DFT-r2SCAN run on Mn3NiRh4 (Pmmm) finished: 3d-projected electron count per Mn site in the occupied bands = 5.5, normalized first moment of the occupied Mn 3d projected density of states about EF = -2.99 eV, 3d-projected electron count per Ni site in the occupied bands = 8.7, normalized first moment of the occupied Ni 3d projected density of states about EF = -2.01 eV, 4d-projected electron count per Rh site in the occupied bands = 8.4, normalized first moment of the occupied Rh 4d projected density of states about EF = -2.82 eV
DFT-r2SCAN run on Sr2Sb2O2Se3 (C2/m) finished: 4p-projected electron count per Se site in the occupied bands = 4.8, band center ε_4p − E_VBM of occupied Se states = -2.71 eV
DFT-r2SCAN run on BaPd2InSi (P4/nmm) finished: 5p-projected electron count per In site in the occupied bands = 2.1, normalized first moment of the occupied In 5p projected density of states about EF = -2.86 eV, 3p-projected electron count per Si site in the occupied bands = 3.0, normalized first moment of the occupied Si 3p projected density of states about EF = -3.07 eV
DFT-r2SCAN run on Mn3GaC2 (P63/mmc) finished: 3d-projected electron count per Mn site in the occupied bands = 5.6, normalized first moment of the occupied Mn 3d projected density of states about EF = -3.05 eV, 4s-projected electron count per Ga site in the occupied bands = 1.2, normalized first moment of the occupied Ga 4s projected density of states about EF = -6.72 eV, 4p-projected electron count per Ga site in the occupied bands = 2.3, normalized first moment of the occupied Ga 4p projected density of states about EF = -3.77 eV
r2SCAN+rVV10 run on Ge3Cl5F (Cm) finished: 4s-projected electron count per Ge site in the occupied bands = 1.8, band center ε_4s − E_VBM of occupied Ge states = -5.32 eV, 4p-projected electron count per Ge site in the occupied bands = 1.2, band center ε_4p − E_VBM of occupied Ge states = -2.99 eV, 3p-projected electron count per Cl site in the occupied bands = 5.3, band center ε_3p − E_VBM of occupied Cl states = -2.38 eV
DFT-r2SCAN run on ZrIrP (Pnma) finished: 4d-projected electron count per Zr site in the occupied bands = 3.2, normalized first moment of the occupied Zr 4d projected density of states about EF = -3.24 eV, 5d-projected electron count per Ir site in the occupied bands = 7.9, normalized first moment of the occupied Ir 5d projected density of states about EF = -3.72 eV, 3p-projected electron count per P site in the occupied bands = 3.6, normalized first moment of the occupied P 3p projected density of states about EF = -5.59 eV
DFT-r2SCAN run on YMnSe3 (Pnma) finished: 4d-projected electron count per Y site in the occupied bands = 1.8, 3d-projected electron count per Mn site in the occupied bands = 5.3, normalized first moment of the occupied Mn 3d projected density of states about EF = -3.54 eV, 4p-projected electron count per Se site in the occupied bands = 4.7, normalized first moment of the occupied Se 4p projected density of states about EF = -3.33 eV
r2SCAN+rVV10 run on Tl3NpS3 (P21/m) finished: 3p-projected electron count per S site in the occupied bands = 4.5, normalized first moment of the occupied S 3p projected density of states about EF = -3.67 eV
DFT-r2SCAN run on BaTe3O7 (P21/c) finished: 5p-projected electron count per Ba site in the occupied bands = 6.0, band center ε_5p − E_VBM of occupied Ba states = -10.63 eV, 5s-projected electron count per Te site in the occupied bands = 1.4, band center ε_5s − E_VBM of occupied Te states = -8.16 eV, 5p-projected electron count per Te site in the occupied bands = 1.9, band center ε_5p − E_VBM of occupied Te states = -4.13 eV
r2SCAN+U run on CsGaCrF6 (Imma) finished: 3d-projected electron count per Cr site in the occupied bands = 4.3, band center ε_3d − E_VBM of occupied Cr states = -1.93 eV, 2p-projected electron count per F site in the occupied bands = 5.6, band center ε_2p − E_VBM of occupied F states = -6.52 eV
DFT-r2SCAN run on ordered Ta0.5Nb0.5Al (P4/mmm) finished: 5d-projected electron count per Ta site in the occupied bands = 4.1, normalized first moment of the occupied Ta 5d projected density of states about EF = -2.41 eV, 4d-projected electron count per Nb site in the occupied bands = 4.4, normalized first moment of the occupied Nb 4d projected density of states about EF = -2.48 eV, 3p-projected electron count per Al site in the occupied bands = 2.2, normalized first moment of the occupied Al 3p projected density of states about EF = -3.64 eV
DFT-r2SCAN run on Sc5InGe2 (I4/mcm) finished: 4s-projected electron count per Ge site in the occupied bands = 1.4, normalized first moment of the occupied Ge 4s projected density of states about EF = -8.77 eV, 4p-projected electron count per Ge site in the occupied bands = 3.3, normalized first moment of the occupied Ge 4p projected density of states about EF = -2.57 eV